Simulation summary

[r²SCAN] trigonal PbSnSeTe [P3m1]: calculated minimum direct band gap = 1.103 eV
[MACE-MPA-0 (machine-learned potential)] monoclinic InGa4AlN6 [Cm], +1% axial strain in the [100] direction: volume = 12.2 Å3/atom
[DFT-LDA] tetragonal MgHgCl4 [P-4m2], at 1 gigapascals: volume = 22.1 Å3/atom
[SevenNet-l3i5 (machine-learned potential)] monoclinic In2Ga2P3Sb [Cm]: lowest zone-centre optic mode frequency (negative when imaginary) = 51.99 cm⁻¹
[DFT-LDA] KVOTe [Pmm2]: magnetization M = 0.59 μ_B/atom
[GGA-PBEsol] rutile HfO2 [P42/mnm]: formation enthalpy = -3.63 eV/atom; vs observed: HfO2 (phase not stated): formation enthalpy -1140 kJ/mol (298 K)
[GGA-PBEsol] trigonal lanthanum scandate [P-3m1]: static k value = 28.2; vs observed: LaScO3 (Pnma): static permittivity 30 (298 K)
[GGA-PBE] rhombohedral zinc silicon nitride [R3m], (0001) biaxial strain, ε = -1%: lowest zone-centre optic mode frequency (negative when imaginary) = 163.4 cm⁻¹
[GGA-PBEsol] Ag6GeCrS8 [Pm], -1% biaxial strain in the (010) plane: calculated minimum direct band gap = 0.568 eV
[PBE+D3(BJ)] rhombohedral magnesium iodide [R-3m], (0001) biaxial strain, ε = -0.8% (remark: without LO-TO splitting): highest phonon wavenumber at q = 0 (without LO–TO splitting) = 272 cm⁻¹
[LAK] MoWS4, two-dimensional (2D) nanosheet (remark: doubtful): hole eff. mass (directional harmonic avg.) = 2.850 m_e
[DFT-LDA] fluorite-type cobalt disilicide [Fm-3m], -1.2% axial strain in the [111] direction: lowest zone-centre optic mode frequency (negative when imaginary) = 344.4 cm⁻¹
[PET-OMat-S+D3(BJ) (machine-learned potential)] monoclinic WMo3S5Se3 [Pm], +6.75% shear deformation between [010] and [001]: lowest zone-centre optic mode frequency (negative when imaginary) = 16.75 cm⁻¹
[rSCAN] PbCaZrSnO6 [F-43m] (remark: doubtful: it includes the strain energy of another functional's geometry): formation enthalpy = -2.59 eV/atom
[GGA-PBEsol] tetragonal HfZrCu [I4mm]: volume = 18.4 Å3/atom
[WC] tetragonal SrFI [P4/nmm]: calculated electronic band gap = 4.33 eV